Calculated properties

* amorphous Ga-Zn-O with Ga:Zn = 1:2, O atom (of a hydroxyl; neighbours Ga at 1.88 Å (which has 4 O), Zn at 1.98 Å (4 O); H at 1.037 Å; 1.04 Å from the defect) at interstitial H (charge +1; as a hydroxyl; nearest metals Ga at 2.3 Å, Zn at 2.4 Å, Ga at 2.4 Å, Ga at 2.6 Å and Zn at 2.7 Å), 1 eV broadening, energy scale calibrated to ZnO's measured peak: r2SCAN with half a core hole (remark: not checked against measurements; a learned potential made the glass) oxygen K-edge photoabsorption cross section at peak 1 of 2 0.96 Mb, O K-edge XAS peak cross-section (peak 2 of 2) 1.41 Mb
* amorphous Ga-Zn-O with Ga:Zn = 1:5, O atom (neighbours Ga at 1.88 Å (which has 4 O), Zn at 1.95 Å (4 O), Zn at 1.99 Å (4 O), Zn at 2.01 Å (5 O)), defect-free, quenched sample 3, 1 eV broadening, energy scale calibrated to ZnO's measured peak: r2SCAN with a full core hole (remark: not checked against measurements; a learned potential made the glass) oxygen K-edge photoabsorption cross section at peak 1 of 3 0.96 Mb, O K-edge XAS peak cross-section (peak 2 of 3) 1.02 Mb, maximum cross-section of the 3rd of 3 peaks in the O K-edge absorption spectrum 0.52 Mb
* amorphous In-Zn-O with In:Zn = 1:3, O atom (of a hydroxyl; neighbours Zn at 2.02 Å (which has 4 O), Zn at 2.06 Å (4 O), In at 2.20 Å (5 O); H at 0.990 Å; 0.99 Å from the defect) at interstitial H (charge +1; as a hydroxyl; nearest metals Zn at 2.4 Å, Zn at 2.4 Å, Zn at 2.6 Å, Zn at 2.6 Å and In at 2.6 Å), 1 eV broadening, energy scale calibrated to ZnO's measured peak: LAK with a full core hole on r2SCAN geometries (remark: not checked against measurements; a learned potential made the glass) peak photoabsorption cross section in the single-peaked O K-edge spectrum 1.58 Mb
* amorphous In-Ga-Zn oxide (In:Ga:Zn = 3:2:1), O atom (neighbours Ga at 1.86 Å (which has 4 O), In at 2.19 Å (6 O), In at 2.36 Å (6 O), In at 2.54 Å (6 O)), defect-free, quenched sample 8, 1 eV broadening, energy scale calibrated to ZnO's measured peak: r2SCAN with a full core hole (remark: not checked against measurements; a learned potential made the glass) oxygen K-edge photoabsorption cross section at peak 1 of 3 0.97 Mb, O K-edge XAS peak cross-section (peak 2 of 3) 1.17 Mb, maximum cross-section of the 3rd of 3 peaks in the O K-edge absorption spectrum 0.39 Mb
* low-density a-InGaZnO4 (ρ = 4.75 g/cm³), O atom (neighbours In at 2.00 Å (which has 5 O), In at 2.07 Å (6 O), In at 2.09 Å (5 O)), defect-free, quenched sample 5, 1 eV broadening, energy scale calibrated to ZnO's measured peak: LAK with a full core hole on r2SCAN geometries (remark: not checked against measurements; a learned potential made the glass) oxygen K-edge photoabsorption cross section at peak 1 of 2 0.89 Mb, O K-edge XAS peak cross-section (peak 2 of 2) 0.63 Mb
* amorphous phase of In-Ga-Zn-O with 1:4:1 cation stoichiometry, O atom (of a hydroxyl; neighbours Ga at 1.87 Å (which has 5 O), Ga at 1.98 Å (5 O); H at 0.964 Å; 0.96 Å from the defect) at interstitial H (charge +1; as a hydroxyl; nearest metals Ga at 2.5 Å, Ga at 2.5 Å, Ga at 2.8 Å, Ga at 2.8 Å and In at 3.0 Å), 1 eV broadening, energy scale calibrated to ZnO's measured peak: r2SCAN with half a core hole (remark: not checked against measurements; a learned potential made the glass) oxygen K-edge photoabsorption cross section at peak 1 of 2 1.46 Mb, O K-edge XAS peak cross-section (peak 2 of 2) 0.71 Mb
* amorphous Ga2O3, O atom (neighbours Ga at 1.76 Å (which has 4 O), Ga at 1.83 Å (5 O)), defect-free, quenched sample 5, 1 eV broadening, energy scale calibrated to ZnO's measured peak: r2SCAN with a full core hole (remark: not checked against measurements; a learned potential made the glass) oxygen K-edge photoabsorption cross section at peak 1 of 5 0.91 Mb, O K-edge XAS peak cross-section (peak 2 of 5) 0.71 Mb, maximum cross-section of the 3rd of 5 peaks in the O K-edge absorption spectrum 0.48 Mb, O K-edge absorption cross section at the 4th of 5 peaks 0.41 Mb, O K-edge absorption cross section at the 5th of 5 peaks 0.40 Mb
* amorphous In-Ga-O with In:Ga = 2:1, O atom (neighbours Ga at 1.89 Å (which has 4 O), Ga at 1.94 Å (4 O), In at 2.39 Å (6 O); 3.24 Å from the defect) at an O vacancy (charge 0; the missing O was bonded to 1 In and 2 Ga; nearest metals In at 1.7 Å, Ga at 1.8 Å, Ga at 2.5 Å, Ga at 3.3 Å and In at 3.4 Å), 1 eV broadening, energy scale calibrated to ZnO's measured peak: r2SCAN with half a core hole (remark: not checked against measurements; a learned potential made the glass; includes a lasting rearrangement of the glass) oxygen K-edge photoabsorption cross section at peak 1 of 3 1.24 Mb, O K-edge XAS peak cross-section (peak 2 of 3) 0.84 Mb, maximum cross-section of the 3rd of 3 peaks in the O K-edge absorption spectrum 0.52 Mb
* amorphous phase of In-Ga-Zn-O with 2:1:1 cation stoichiometry, O atom (neighbours Ga at 1.92 Å (which has 3 O), In at 2.15 Å (5 O), In at 2.23 Å (6 O), In at 2.39 Å (6 O); 3.2 Å from the defect) at an O vacancy (charge 0; the missing O was bonded to 1 In, 1 Ga and 1 Zn; nearest metals Ga at 1.5 Å, In at 1.9 Å, Zn at 2.5 Å, Ga at 3.4 Å and Zn at 3.5 Å), 1 eV broadening, energy scale calibrated to ZnO's measured peak: r2SCAN with half a core hole (remark: not checked against measurements; a learned potential made the glass) oxygen K-edge photoabsorption cross section at peak 1 of 3 0.89 Mb, O K-edge XAS peak cross-section (peak 2 of 3) 1.23 Mb, maximum cross-section of the 3rd of 3 peaks in the O K-edge absorption spectrum 0.40 Mb
* amorphous Ga-Zn oxide (Ga:Zn = 5:1), O atom (neighbours Ga at 1.89 Å (which has 3 O), Ga at 1.98 Å (5 O), Ga at 2.06 Å (5 O); 3.02 Å from the defect) at an O vacancy (charge 0; the missing O was bonded to 3 Ga and 1 Zn; nearest metals Ga at 1.4 Å, Ga at 1.8 Å, Zn at 2.6 Å, Ga at 2.8 Å and Ga at 3.5 Å), 1 eV broadening, energy scale calibrated to ZnO's measured peak: r2SCAN with half a core hole (remark: not checked against measurements; a learned potential made the glass; includes a lasting rearrangement of the glass) oxygen K-edge photoabsorption cross section at peak 1 of 3 0.89 Mb, O K-edge XAS peak cross-section (peak 2 of 3) 1.33 Mb, maximum cross-section of the 3rd of 3 peaks in the O K-edge absorption spectrum 0.42 Mb
* amorphous In-Ga oxide (In:Ga = 1:2), O atom (neighbours Ga at 1.84 Å (which has 4 O), Ga at 2.08 Å (5 O), In at 2.11 Å (6 O)), defect-free, quenched sample 7, 1 eV broadening, energy scale calibrated to ZnO's measured peak: LAK with a full core hole on r2SCAN geometries (remark: not checked against measurements; a learned potential made the glass) oxygen K-edge photoabsorption cross section at peak 1 of 3 1.20 Mb, O K-edge XAS peak cross-section (peak 2 of 3) 0.67 Mb, maximum cross-section of the 3rd of 3 peaks in the O K-edge absorption spectrum 0.53 Mb
* amorphous Ga-Zn-O with Ga:Zn = 2:1, O atom (neighbours Ga at 1.86 Å (which has 4 O), Ga at 1.90 Å (5 O), Ga at 2.04 Å (5 O); 3.81 Å from the defect) at an O vacancy (charge 0; the missing O was bonded to 3 Ga; nearest metals Ga at 1.4 Å, Ga at 1.6 Å, Ga at 2.3 Å, Zn at 3.2 Å and Ga at 3.3 Å), 1 eV broadening, energy scale calibrated to ZnO's measured peak: r2SCAN with a full core hole (remark: not checked against measurements; a learned potential made the glass) oxygen K-edge photoabsorption cross section at peak 1 of 3 1.13 Mb, O K-edge XAS peak cross-section (peak 2 of 3) 0.69 Mb, maximum cross-section of the 3rd of 3 peaks in the O K-edge absorption spectrum 0.37 Mb
* amorphous phase of In-Ga-Zn-O with 2:1:3 cation stoichiometry, O atom (neighbours Ga at 1.93 Å (which has 5 O), Zn at 1.96 Å (4 O), Zn at 2.07 Å (5 O), In at 2.30 Å (6 O)), defect-free, quenched sample 5, 1 eV broadening, energy scale calibrated to ZnO's measured peak: r2SCAN with a full core hole (remark: not checked against measurements; a learned potential made the glass) oxygen K-edge photoabsorption cross section at peak 1 of 4 0.98 Mb, O K-edge XAS peak cross-section (peak 2 of 4) 0.76 Mb, maximum cross-section of the 3rd of 4 peaks in the O K-edge absorption spectrum 0.72 Mb, O K-edge absorption cross section at the 4th of 4 peaks 0.45 Mb
* amorphous In-Zn-O with In:Zn = 1:1, O atom (of a hydroxyl; neighbours Zn at 2.13 Å (which has 4 O), In at 2.24 Å (6 O), In at 2.40 Å (5 O); H at 0.990 Å; 0.99 Å from the defect) at interstitial H (charge +1; as a hydroxyl; nearest metals Zn at 2.2 Å, In at 2.6 Å, In at 2.7 Å, In at 2.7 Å and In at 2.9 Å), 1 eV broadening, energy scale calibrated to ZnO's measured peak: r2SCAN with half a core hole (remark: not checked against measurements; a learned potential made the glass) oxygen K-edge photoabsorption cross section at peak 1 of 2 0.90 Mb, O K-edge XAS peak cross-section (peak 2 of 2) 1.39 Mb